First-principles data

Compound	Symmetry	Case	Functional	Remark	Result
PtS₂Se₂Sn	C2/m	two-dimensional crystal, 1 layer thick	r²SCAN	doubtful: it includes the strain energy of another functional's geometry	formation energy per atom -0.48 eV/atom
In2ScAlN4	Cm	(010) surface, 8.6 Å film	GGA-PBE	-	mean distance to the closest neighbouring atom 1.982 angstrom; z_max − z_min of the slab's atomic positions 7.145 angstrom; minimum nearest-neighbour distance 1.818 angstrom
lanthanum hexaboride	Pm3̄m	-	PBE+D4	-	D(E) averaged from about 0.4 eV below to about 0.4 eV above E_F 0.130 states/eV per atom
AuGe₂PtZn₂	R3m	Ga incorporated on the Ge sublattice (next to 1 Au, 3 Pt and 6 Zn), substitution level 1/8	GGA-PBEsol	-	D(E) averaged from about 0.4 eV below to about 0.4 eV above E_F 0.377 states/eV per atom